* MoO$_{2}$Br$_{2}$* → MoO$_{2}$Br* + Br* on Mo(321) precovered with 6.3 Br/nm², supercell area of 1.11 nm²: optB88-vdW//rev-vdW-DF2 (remark: the same calculation in rev-vdW-DF2 missed its lab check on clean surfaces' barriers; the layer rearranges into a higher form than its reference, and a lower one may exist; the saddle has no imaginary mode on a rigid slab) activation barrier from the adsorbed reactant 0.38 eV
* TaBr$_{5}$* → TaBr$_{4}$* + Br* step on Si-terminated TaSi$_{2}$(10$\bar{1}$2) at a CH$_{3}$ precoverage of 6.5 nm⁻², supercell area of 1.53 nm²: RPBE//rev-vdW-DF2 (remark: the surface itself rearranges; the saddle has no imaginary mode on a rigid slab; the layer rearranges into a higher form than its reference, and a lower one may exist; getting through the layer probably has a higher barrier; the reactant is unbound in this method, so this means little) activation barrier from the adsorbed reactant 2.61 eV
* the reaction Si(CH3)2(OC(CH3)(CHC(CH3)(O)))* → Si(CH3)(OC(CH3)(CHC(CH3)(O)))* + CH3* on Pt(111): optB88-vdW//rev-vdW-DF2 (remark: the same calculation in rev-vdW-DF2 missed its lab check) activation barrier from the adsorbed reactant 0.56 eV
* reaction HCOOH* → HCO* + OH* on Rh(211) precovered with 1.7 (MeCp) per nm², supercell area of 1.78 nm²: r²SCAN+rVV10//rev-vdW-DF2 (remark: the same calculation in rev-vdW-DF2 missed its lab check on clean surfaces' barriers; the layer has a lower arrangement that the search missed; the slab's lower magnetic state isn't used) activation barrier from the adsorbed reactant 0.54 eV
* the reaction CHCCHC* → CCHCC* + H* on Si-terminated HfSi(210) (axes b < c < a): rev-vdW-DF2 (remark: this method missed its lab check) activation barrier from the adsorbed reactant 1.18 eV
* reaction Ni(dmap)2* → Ni(CH3N(CH3)CH2C(CH3)O)(dmap)* + H* on Al/Ni-terminated NiAl(110) precovered with 1.8 CH3CH(CH2)CH3 per nm², 1.64 nm² cell, dmap: 1-dimethylamino-2-propoxide: RPBE//rev-vdW-DF2 (remark: the barrier may be far too high, as the path may not begin at the reactant's lowest pose) activation barrier from the adsorbed reactant 1.77 eV, energy of the transition state less that on the clean surface, both relative to the gas 0.30 eV
* CHC* → C2* + H* on Al-precovered Al/Rh-terminated RhAl(110) (15.8 Al/nm²), supercell area of 1.01 nm²: r²SCAN+rVV10//rev-vdW-DF2 (remark: the same calculation in rev-vdW-DF2 missed its lab check on clean surfaces' barriers; the surface itself rearranges; an adsorbed state may be short-lived) activation barrier from the adsorbed reactant 1.26 eV
* reaction N2H4* → 2 NH2* on Ru(0001) precovered with 1.3 dmbd per nm², 1.59 nm² cell, dmbd: 2,3-dimethylbutadiene: rev-vdW-DF2 (remark: this method missed its lab check on clean surfaces' barriers) activation barrier from the adsorbed reactant 0.37 eV, reverse activation barrier from the separately adsorbed products 2.01 eV